First-principles data

- Rb4Zr6CCl18 (C2/m): r2SCAN+rVV10 splitting of the top two valence bands 0.00 eV
- C30H26F8S2 (P-1): r2SCAN+rVV10 average Bader charge of C 0.16 e, average Bader charge of H 0.00 e, average Bader charge of S 0.29 e, average Bader charge of F -0.68 e
- YCmO₄ (R3̄m): DFT (r2SCAN) plasma frequency 1.78 eV, v_F,rms 1.47 ×10⁵ m/s, figure of merit ρ_0λ 25.1 ×10⁻¹⁶ Ω m², minimum plasma frequency 1.27 eV, largest intraband plasma frequency 1.99 eV, resistivity × MFP along the best axis 20.7 ×10⁻¹⁶ Ω m²
- ZrTa₄S₈ (P6₃/mmc): DFT (r2SCAN) C11 219 GPa, C12 63.6 GPa, C13 50.0 GPa, C33 147 GPa, C44 55.2 GPa